Computed values

compound  case  theory  d_min(W–Mo), q = +2 [angstrom]  d_min(W–Mo), q = +1 [angstrom]  d_min(W–Mo), q = -1 [angstrom]
hexagonal molybdenum(IV) telluride  interstitial W  r2SCAN+rVV10  2.47  2.59  2.59